First-principles data

An O atom (bonded to 1 In and 2 Zn at 1.94 to 2.04 Å) in amorphous In-Zn oxide (In:Zn = 1:1) (defect-free, quenched sample 7) was studied in r2SCAN meta-GGA (remark: such values missed their lab check; a learned potential made the glass), where its ¹⁷O C_Q equals 4.82 MHz and its EFG asymmetry parameter η equals 0.22.
An O atom (bonded to 2 Ga and 1 Zn at 1.83 to 1.92 Å) in amorphous Ga-Zn mixed oxide with a molar Ga-to-Zn ratio of 5:1 (defect-free, quenched sample 7) was studied in HSE06 on r²SCAN geometries (remark: such values missed their lab check; a learned potential made the glass), where its ¹⁷O C_Q equals 6.74 MHz.
An O atom (bonded to 2 In and 1 Ga; 2.91 Å from the defect) at an O vacancy holding two H (charge 0; as two H on metals; the missing O was bonded to 2 In and 2 Ga; nearest metals Ga at 2.0 Å, Ga at 2.0 Å, In at 2.6 Å, In at 2.6 Å and Ga at 3.5 Å) in amorphous In-Ga mixed oxide with a molar In-to-Ga ratio of 2:1 was studied in r2SCAN meta-GGA (remark: such values missed their lab check; a learned potential made the glass), where its ¹⁷O C_Q equals 5.36 MHz and its EFG asymmetry parameter η equals 0.20.
Within r2SCAN meta-GGA, an O atom (bonded to 4 Ga at 1.91 to 2.25 Å) in amorphous Ga2O3 (defect-free, quenched sample 5) (remark: such values missed their lab check; a learned potential made the glass; the sign means little, as η is near 1) is found to have a ¹⁷O C_Q of 2.21 MHz and an EFG asymmetry parameter η of 0.97.
An O atom (bonded to 3 Ga; 3.84 Å from the defect) at interstitial H (charge +1; as a hydroxyl; nearest metals In at 2.4 Å, Ga at 2.4 Å, Ga at 2.5 Å, In at 2.6 Å and In at 3.8 Å) in amorphous In-Ga mixed oxide with a molar In-to-Ga ratio of 1:1 was studied in LAK on r²SCAN geometries (remark: such values missed their lab check; a learned potential made the glass), where its ¹⁷O C_Q equals 6.47 MHz.
Within HSE06 on r²SCAN geometries, an O atom (bonded to 3 Ga; 2.98 Å from the defect) at an O vacancy (charge +2; the missing O was bonded to 2 Ga; nearest metals Ga at 2.7 Å, Ga at 2.7 Å, Ga at 2.9 Å, Ga at 2.9 Å and Ga at 3.4 Å) in amorphous In-Ga mixed oxide with a molar In-to-Ga ratio of 1:5 (remark: such values missed their lab check; a learned potential made the glass; includes a lasting rearrangement of the glass) is found to have a ¹⁷O C_Q of 5.94 MHz.
Within r2SCAN meta-GGA, an O atom (bonded to 1 In and 2 Zn; 1.67 Å from the defect) at interstitial H (charge -1; as a hydroxyl; nearest metals Zn at 2.4 Å, Zn at 2.5 Å, Zn at 2.6 Å, Zn at 2.7 Å and In at 2.8 Å) in amorphous indium gallium zinc oxide with an atomic ratio of In:Ga:Zn = 1:1:2 (remark: such values missed their lab check; a learned potential made the glass; it may ionize in a larger cell; metals trap two of the electrons, and in HSE06 such forms are almost never as stable as charge +1) is found to have a ¹⁷O C_Q of 3.19 MHz and an EFG asymmetry parameter η of 0.61.
Within LAK on r²SCAN geometries, an O atom (bonded to 2 Ga and 1 Zn; to 1 Ga and 2 Zn without the defect; 1.91 Å from the defect) at an O vacancy (charge +2; the missing O was bonded to 3 Ga; nearest metals Ga at 1.8 Å, Ga at 2.2 Å, Ga at 2.5 Å, Zn at 2.9 Å and Zn at 3.8 Å) in amorphous Ga-Zn mixed oxide with a molar Ga-to-Zn ratio of 1:1 (remark: such values missed their lab check; a learned potential made the glass; includes a lasting rearrangement of the glass) is found to have a ¹⁷O C_Q of 4.26 MHz.
An O atom (bonded to 1 In, 1 Ga and 2 Zn; 3.42 Å from the defect) at an O vacancy (charge 0; the missing O was bonded to 2 In and 2 Zn; nearest metals In at 1.6 Å, In at 1.8 Å, Zn at 2.3 Å, Zn at 2.5 Å and Zn at 3.2 Å) in amorphous In-Ga-Zn oxide (In:Ga:Zn = 3:1:1) was studied in HSE06 on r²SCAN geometries (remark: such values missed their lab check; a learned potential made the glass; includes a lasting rearrangement of the glass), where its ¹⁷O C_Q equals -2.75 MHz.
Within HSE06 on r²SCAN geometries, an O atom (bonded to 3 In and 1 Ga at 1.98 to 2.32 Å) in amorphous indium gallium zinc oxide with an atomic ratio of In:Ga:Zn = 2:1:1 (defect-free, quenched sample 8) (remark: such values missed their lab check; a learned potential made the glass) is found to have a ¹⁷O C_Q of 2.19 MHz.
An O atom (neighbours Ga at 1.84 Å (which has 4 O), Zn at 1.90 Å (4 O), Zn at 1.91 Å (4 O); 3.25 Å from the defect) at an O vacancy (charge 0; the missing O was bonded to 2 In and 1 Ga; nearest metals In at 1.3 Å, In at 1.8 Å, Ga at 2.9 Å, Zn at 3.3 Å and Zn at 3.5 Å) in amorphous indium gallium zinc oxide with an atomic ratio of In:Ga:Zn = 1:3:2 was studied in LAK on r²SCAN geometries (remark: such values missed their lab check; a learned potential made the glass), where its ¹⁷O C_Q equals 3.44 MHz and its EFG asymmetry parameter η equals 0.64.
An O atom (bonded to 4 In at 2.12 to 2.36 Å) in amorphous In₂O₃ (defect-free, quenched sample 6) was studied in HSE06 on r²SCAN geometries (remark: such values missed their lab check; a learned potential made the glass), where its ¹⁷O C_Q equals 1.80 MHz.
An O atom (bonded to 3 In and 1 Ga at 2.00 to 2.37 Å) in amorphous indium gallium zinc oxide with an atomic ratio of In:Ga:Zn = 2:1:2 (defect-free, quenched sample 7) was studied in HSE06 on r²SCAN geometries (remark: such values missed their lab check; a learned potential made the glass), where its ¹⁷O C_Q equals 4.37 MHz.
Within LAK on r²SCAN geometries, an O atom (bonded to 2 Ga and 1 Zn; to 2 Ga and 2 Zn without the defect; 1.90 Å from the defect) at an O vacancy holding two H (charge +2; as one H on metal and a hydroxyl; the missing O was bonded to 1 In, 1 Ga and 1 Zn; nearest metals Ga at 2.1 Å, Zn at 2.2 Å, In at 2.7 Å, Ga at 2.8 Å and Zn at 3.1 Å) in amorphous indium gallium zinc oxide with an atomic ratio of In:Ga:Zn = 1:4:1 (remark: such values missed their lab check; a learned potential made the glass) is found to have a ¹⁷O C_Q of 4.34 MHz.
An O atom (bonded to 2 In, 1 Ga and 1 Zn; 3.69 Å from the defect) at interstitial H (charge +1; as a hydroxyl; nearest metals Zn at 2.3 Å, Ga at 2.4 Å, In at 2.6 Å, Ga at 3.0 Å and In at 3.0 Å) in amorphous In-Ga-Zn oxide (In:Ga:Zn = 3:2:1) was studied in LAK on r²SCAN geometries (remark: such values missed their lab check; a learned potential made the glass), where its ¹⁷O C_Q equals -2.49 MHz.
Within r2SCAN meta-GGA, an O atom (bonded to 1 In, 1 Ga and 1 Zn; 3.85 Å from the defect) at interstitial H (charge +1; as a hydroxyl; nearest metals Ga at 2.2 Å, Zn at 2.4 Å, Zn at 2.6 Å, Ga at 2.9 Å and In at 2.9 Å) in amorphous indium gallium zinc oxide with an atomic ratio of In:Ga:Zn = 2:1:3 (remark: such values missed their lab check; a learned potential made the glass) is found to have a ¹⁷O C_Q of 6.08 MHz and an EFG asymmetry parameter η of 0.65.